Calculated properties

amorphous Si2N2O with 1.7 NH2, 3.4 OH and 3.4 NH per nm², etch step (*NH)2(*O)SiF + HF(g) → (*NH)(*O)SiF2 + *NH2 (HF breaking the Si-N back bond, with a neighbouring group of the surface as the proton's relay), at a site where one Si atom starts bonded to F at 1.59, O at 1.64, N at 1.69, N at 1.71 Å, 1.18 nm² cell / transition-state theory on RPBE//r2SCAN+rVV10 (remark: r2SCAN+rVV10 missed its lab check on barriers; its edge-sharing tetrahedra may be unusually reactive; one patch of a glass that a learned potential made; one site of one small amorphous model; the surface is metastable, as it has a lower form) / log10 of the rate of crossing the barrier in s⁻¹ (from the gas at 1 Torr, per free site, 250 °C): -8.2 / log10 of the rate of crossing the barrier in s⁻¹ (from the gas at 1 Torr, per free site, 600 °C): -4.1 / log10 of the rate constant of crossing the barrier in s⁻¹ (from the adsorbed state, 25 °C): -14.5 / log10 of the rate constant of crossing the barrier in s⁻¹ (from the adsorbed state, 250 °C): -2.9 / log10 of the rate constant of crossing the barrier in s⁻¹ (from the adsorbed state, 600 °C): 3.2
the second transition state in the aqueous cleavage of the Si-N bond of Si(NHSiH3)2(OH)-NHSiH3 (a cluster model of silicon nitride) by acetic acid, 3 further explicit waters, etchant at 1 mol/L, associative path; at this point: Si-N breaks / B3LYP-D4/C-PCM / Si-N distance (bond to the leaving group): 2.454 Å / magnitude of the imaginary frequency: 118 cm-1
amorphous In2O3, O atom (neighbours In at 2.15 Å (which has 5 O), In at 2.16 Å (6 O), In at 2.16 Å (6 O), In at 2.33 Å (6 O); 2.38 Å from the defect) at interstitial H (charge -1; as H on metal; nearest metals In at 1.7 Å, In at 2.2 Å, In at 2.6 Å, In at 2.8 Å and In at 2.9 Å) / r²SCAN (remark: such values missed their lab check; a learned potential made the glass; usually not the lowest form at this charge) / quadrupole coupling C_Q of ¹⁷O: 2.41 MHz / field-gradient asymmetry η: 0.73
hydroxylated α-Al2O3(0001), with 15.3 bridging OH per nm², reaction O-H* + SiMe2(OMe)2 → O-SiMe2(OMe)* + MeOH (first ligand exchange), 1.37 nm² supercell / transition-state theory on r2SCAN+rVV10 (remark: this method missed its lab check on barriers; a higher saddle may lie on the way) / log10 of the rate constant of crossing the barrier in s⁻¹ (from the adsorbed state, 100 °C): -3.5 / log10 of the rate constant of crossing the barrier in s⁻¹ (from the adsorbed state, 200 °C): 0.0 / log10 of the rate constant of crossing the barrier in s⁻¹ (from the adsorbed state, 300 °C): 2.2 / log10 of the rate constant of crossing the barrier in s⁻¹ (from the adsorbed state, 400 °C): 3.8
o-hafnium dioxide (Pca21), Si_Hf–V_O pair, charge -3, spin 1/2, on the O site with 3 Hf at a mean 2.10 Å, about C1 symmetry, nucleus: Hf with 7 O at 2.06 to 2.26 Å, 5.48 Å from the atom with the most spin / HSE06 (remark: the electron may be partly the host's own) / net spin on the atom (in its Voronoi cell): 0.007 electrons / net s spin on the atom (in its PAW sphere): 0.001 electrons / net d spin on the atom (in its PAW sphere): 0.006 electrons
uncovered (111) face of rhodium, band of the Si-H stretch of SiH bonded to three Rh (one mode per cell) at the reacting site before the step SiH3* → SiH2* + H* (earlier: SiH4 dissociates at its bond to H), cell area 1.0 nm² / GGA-PBEsol (remark: not checked against measurements; two H had left the Si atom beforehand, which the equation doesn't show) / infrared intensity (per cell, field normal to the surface): 29 km/mol
gas-phase formation of Rh(CH2CHCH2)2Br and CH3CHCH2 from Rh(CH2CHCH2)3 and HBr by protonolysis / ωB97X-D3(BJ) / Rh-Br distance (new bond in the first product): 2.47 Å / Rh-Br Mayer bond order (new bond in the first product): 0.78 / Hirshfeld charge on the Rh in the first product: 0.36 e / H-C distance (new bond in the second product): 1.10 Å / H-C Mayer bond order (new bond in the second product): 0.96
near-interface H_i at the GaN(0001)/Al2SiO5 interface, GaN(0001) Ga-face/amorphous Al2SiO5, interface 1, 1.8 Å into the Al2SiO5, bonds to 1 O (q = +1), to 1 Si (q = -1), EF at EV of GaN, chemical potential from H2 molecules / r²SCAN (remark: one site in one model; the H stays a proton, with its electrons on the stack's own atoms; not checked against measurements) / formation energy (charge 0): 1.94 eV
4H-silicon carbide (P63mc), complex formed by a Cl atom occupying a C lattice site and a vanadium atom occupying a Si lattice site, in the hh configuration (C on h, Si on h), M = 2 μB (q = 0) and 3 μB (q = -1), metastable structure at q = 0 / HISS (remark: the spin is unsure; depends on the cell's size; such values missed their lab check) / relaxation energy (charge 0, from the geometry of charge -1): 0.59 eV / Huang Rhys factor (charge 0, from the geometry of charge -1): 9.1 / effective phonon energy (charge 0, along the 0/-1 configuration coordinate): 60 meV / relaxation energy (charge -1, from the geometry of charge 0): 0.42 eV / Huang Rhys factor (charge -1, from the geometry of charge 0): 6.2 / effective phonon energy (charge -1, along the 0/-1 configuration coordinate): 60 meV
2H-MoS2 (P63/mmc), C on S's site next to Re on Mo's site, 2H polytype, at the measured lattice, charge +1, Cs symmetry / r²SCAN / bond length C-Re (at the defect): 2.002 Å / net spin moment: 0 μB
amorphous In-Zn oxide (In:Zn = 1:2), O atom (of a hydroxyl; neighbours In at 2.15 Å (which has 6 O), In at 2.16 Å (5 O); H at 1.005 Å; 1.01 Å from the defect) at interstitial H (charge +1; as a hydroxyl; nearest metals Zn at 2.2 Å, In at 2.5 Å, In at 2.7 Å, Zn at 2.8 Å and Zn at 2.9 Å), 1 eV broadening, energy scale calibrated to ZnO's measured peak / r2SCAN with a full core hole (remark: such values missed their lab check; a learned potential made the glass) / onset of the O K-edge absorption (where the cross-section reaches 0.25 Mb): 532.80 eV / centroid of the O K-edge absorption (over 528 to 548 eV): 539.39 eV / peak energy of the O K-edge absorption (1st of 3 peaks): 535.9 eV / peak energy of the O K-edge absorption (2nd of 3 peaks): 539.1 eV / peak energy of the O K-edge absorption (3rd of 3 peaks): 546.9 eV
(Ca, Zr)-codoped w-GaN with Ca on 16.7% and Zr on 16.7% of cation sites, (0001) layer under equibiaxial strain of -2%, one Ga32Ca8Zr8N48 special quasi-random cell, domain-wall-free polarity inversion through the h-BN-like layered structure / GGA-PBEsol (remark: not checked against measurements) / switching barrier: 384.5 meV per formula unit / energy of the reversed state relative to the start, with the dopants left in place: -1.8 meV per formula unit / spontaneous polarization (half the charge switched along c): 123.3 μC/cm²
hydroxylated α-cristobalite SiO2(101) (single silanols, 4.9 OH/nm²), band of the C-H stretch of CH bonded to two C and Mg (5 modes per cell) at the reacting site after the step O-SiMe3* + MgCp2 → O-Mg(C5H5)* + Si(C5H5)Me3 (earlier: SiMe3(NMe2) binds at O-H and loses NMe2 as HNMe2), cell area 1.6 nm² / r2SCAN+rVV10 (remark: not checked against measurements; the product may have lower forms) / infrared intensity (per cell, field normal to the surface): 1.4 km/mol
gas-phase silylation MoHCp(CO)3 + SiH4 → MoH(SiH3)(CO)3 + CpH / ωB97M-V//ωB97X-D3(BJ) (remark: not checked against measurements; a species has a lower, rearranged form; an atom bridges the metal and another atom in the product) / reaction enthalpy at 298 K: 251.8 kJ/mol / Gibbs energy of reaction at 100 °C and 1 bar: 235.5 kJ/mol / Gibbs energy of reaction at 200 °C and 1 bar: 231.0 kJ/mol / Gibbs energy of reaction at 300 °C and 1 bar: 226.5 kJ/mol / Gibbs energy of reaction at 400 °C and 1 bar: 222.0 kJ/mol
SiI2N(CH3)2 adsorbed on the Si/Ti termination of Ti5Si3(0001) / RPBE//rev-vdW-DF2 (remark: the same calculation in rev-vdW-DF2 missed its lab check; the program warned about an electronic state; some starts fell apart, so it may be short-lived) / formation energy (against CH4(g), NH3(g), SiH4(g), HI(g) and H2(g)): -1.16 eV
monoclinic zirconium oxide, O_i–O_i pair, charge -2, C1 symmetry, atom: one of the defect's two O, with 1 O and 4 Zr as neighbours / r²SCAN / on-site force constant (stiffest axis, with all other atoms held): 30.1 eV/Å² / on-site force constant (middle axis, with all other atoms held): 19.2 eV/Å² / on-site force constant (softest axis, with all other atoms held): 7.52 eV/Å²